{"compound": "In2Mo2C", "space_group": "P6_3/mmc", "system": "+2% biaxial strain in the (0001) plane", "method": "DFT (LDA)", "calculated electronic band gap [eV]": 0.0}
{"compound": "PtPdCdGe2", "space_group": "I-4m2", "method": "HSE12", "calculated electronic band gap [eV]": 0.0}
{"compound": "CrAlF6", "space_group": "P4/mmm", "system": "P4/mmm order with 67% unlike pairs", "method": "hybrid DFT (HSE06)", "calculated electronic band gap [eV]": 4.5}
{"compound": "C4H8N2O4", "space_group": "C2/m", "method": "HSE06+D3(BJ)", "calculated electronic band gap [eV]": 4.5}